We ran DFT-PBEsol on tetragonal Nb7Mo [I4/mmm] and found that its lowest optical phonon frequency at Γ (imaginary shown as negative) is 111.0 cm-1. When Ge2Bi2Se5 [Cm] is calculated with MACE-MPA-0 (machine-learned potential), the lowest optical phonon frequency at Γ (imaginary shown as negative) is -85.70 cm-1. When rhombohedral CdMn2GeO6 [R3] is calculated with PET-OMat-S (machine-learned potential), the lowest optical phonon frequency at Γ (imaginary shown as negative) is 113.2 cm-1. When tetragonal TiMnCo2 [P4/mmm] is calculated with MACE-MPA-0 (machine-learned potential), the lowest optical phonon frequency at Γ (imaginary shown as negative) is 159.5 cm-1. We ran DFT-PBEsol on rhombohedral HfSeI2 [R3m] (remark: doubtful: it relaxed to a cell whose proportions differ from the given one's by over 8%) and found that its lowest optical phonon frequency at Γ (imaginary shown as negative) is 79.34 cm-1, its ⟨ε∞⟩ is 8.531 and its static refractive index n(0) averaged over directions is 2.921. We ran DFT (LDA) on nickeline (NiAs) [P63/mmc] (+1.5% biaxial strain in the (0001) plane) and found that its lowest optical phonon frequency at Γ (imaginary shown as negative) is 103.4 cm-1. As measured, Na2FeC5N6H4O3 (Pnnm) has a refractive index of 1.575 (orthorhombic, at 589 nm, middle principal value). We ran DFT-PBEsol on orthorhombic Na2FeC5N6H4O3 [Pnnm] and found that its lowest optical phonon frequency at Γ (imaginary shown as negative) is -31.61 cm-1, its ⟨ε∞⟩ is 2.538 and its static refractive index n(0) averaged over directions is 1.593. We ran MACE-MPA-0 (machine-learned potential) on monoclinic Cd5Pb3S7Te [Cm] and found that its lowest optical phonon frequency at Γ (imaginary shown as negative) is 20.86 cm-1. We ran MACE-MPA-0+D3(BJ) (machine-learned potential) on rhombohedral HgCd4Se2Te3 [R3m] and found that its lowest optical phonon frequency at Γ (imaginary shown as negative) is 17.22 cm-1. We ran EAM (force field) on tetragonal ZrPt5Co2 [I4/mmm] and found that its lowest optical phonon frequency at Γ (imaginary shown as negative) is 67.80 cm-1. When cubic Mg2Cu [Fm-3m] is calculated with DFT-r2SCAN, the lowest optical phonon frequency at Γ (imaginary shown as negative) is 194.6 cm-1. When orthorhombic Hf2Rh2Zn [Immm] is calculated with SevenNet-l3i5 (machine-learned potential), the lowest optical phonon frequency at Γ (imaginary shown as negative) is 67.15 cm-1. We ran DFT-PBEsol on tetragonal HfTaZr2Ge2 [P4mm] and found that its lowest optical phonon frequency at Γ (imaginary shown as negative) is 71.87 cm-1. We ran DFT (LDA) on trigonal SrCd2As2 [P-3m1] (uniaxial strain ∥ [0001]: +0.8%) and found that its lowest optical phonon frequency at Γ (imaginary shown as negative) is 62.14 cm-1. When tetragonal TaPt6Sn [P4/mmm] is calculated with DFT-PBEsol, the lowest optical phonon frequency at Γ (imaginary shown as negative) is 59.44 cm-1. We ran PET-OMat-S (machine-learned potential) on trigonal NaAcFeH6 [P3m1] and found that its lowest optical phonon frequency at Γ (imaginary shown as negative) is 130.5 cm-1.